Calculated properties

gamma-GaSe (space group R3m), +2.4% biaxial strain in the (0001) plane / r2SCAN+D3(BJ) / average electron effective mass: 0.12 m0; vs experiment: unstrained GaSe (phase not stated): electron mass 0.17 m_e (in the basal plane, direct-gap conduction band minimum)
TiO2 (space group P42/nmc), on the lattice of HfO2 / AM05 / average electron effective mass: 0.69 m0; vs experiment: unstrained TiO2 (anatase, I41/amd): electron mass 1 m_e (approximate)
PbBr2, free-standing 2D crystal / GGA-PBE / average electron effective mass: 0.35 m0
MgZnO2 (space group P-4m2) / GGA-PBEsol / average electron effective mass: 0.26 m0
Sn3PtSe8 (space group C2/m), +1% biaxial strain in the (001) plane, other dimensions held / rev-vdW-DF2 / average electron effective mass: 0.37 m0
HfSn3O8 (space group #166) / GGA-PBE / average electron effective mass: 0.22 m0
Rb2NiF6 (space group #225) / r²SCAN / average electron effective mass: 3.86 m0
InGaAlP3 (space group #8) / GGA-PBEsol (remark: doubtful) / average electron effective mass: 0.35 m0
Y6ScInN8 (space group P2/m), +1% biaxial strain in the (001) plane, other dimensions held / GGA-PBE / average electron effective mass: 0.25 m0
calcite-type AlBO3 (space group #167) / BLYP / average electron effective mass: 0.88 m0
CaMgZnN2 (space group P2/c), on the lattice of SrMgZnN2 / GGA-PBE / average electron effective mass: 0.13 m0
LaTaO4 (space group #13), +1% axial strain along [001] at fixed cross-section / GGA-PBEsol / average electron effective mass: 1.66 m0
PbLa2ZrO6 (space group #121) / GGA-PBEsol (remark: doubtful) / average electron effective mass: 1.99 m0
Cs3KRb2Cl3Br3 (space group #35), +3.6% (010) biaxial strain / r²SCAN / average electron effective mass: 0.36 m0
BaCaMg2O4 (space group P4/mmm) / GGA-PBEsol / average electron effective mass: 0.27 m0
Ge3Si3N8 (space group #6) / rev-vdW-DF2 / average electron effective mass: 0.37 m0
MnO (space group R-3m), -1% uniaxial strain along [11-20] / GGA-PBEsol / average electron effective mass: 0.32 m0
fluorite CdF2, fixed CaF2 cell / rev-vdW-DF2 / average electron effective mass: 0.37 m0; vs experiment: unstrained CdF2 (Fm-3m): electron mass 0.4 m_e
NaLiB2Br8 (space group #38) / GGA-PBE / average electron effective mass: 1.41 m0
BiSbTe3, free-standing 2D crystal / WC / average electron effective mass: 0.09 m0
Ti5SiN8 (space group #216), biaxially strained by +2% in the (001) plane, cell otherwise fixed / r²SCAN / average electron effective mass: 0.33 m0
Li2NbBiO6 (space group #146), biaxially strained by +4.5% in the (0001) plane, cell otherwise fixed / GGA-PBEsol / average electron effective mass: 0.64 m0
ZnHf2O5 (space group Cmcm) / GGA-PBEsol / average electron effective mass: 0.48 m0
Na3LiI4 (space group #215) / LDA / average electron effective mass: 0.32 m0
La2O2Se (space group #164), ε_[0001] = +2%, uniaxial / GGA-PBE (remark: doubtful) / average electron effective mass: 0.91 m0
Cd7HgS8 (space group #8) / GGA-PBEsol / average electron effective mass: 0.10 m0
paraelectric LiTaO3, +4.5% (0001) biaxial strain / GGA-PBEsol (remark: doubtful) / average electron effective mass: 0.59 m0
MoWTe4 (space group #187) / GGA-PBE / average electron effective mass: 0.46 m0
PbZrN2 (space group #129) / GGA-PBEsol / average electron effective mass: 0.20 m0
Lu2YSc3O9 (space group #156) / GGA-PBEsol / average electron effective mass: 1.36 m0
Sc2AlGaO6 (space group #146), +3.6% (0001) biaxial strain / GGA-PBEsol / average electron effective mass: 0.57 m0
Cd3ZnHgSeTe4 (space group #21) / GGA-PBE (remark: doubtful: the gap is so narrow that the bands may be inverted) / average electron effective mass: 0.03 m0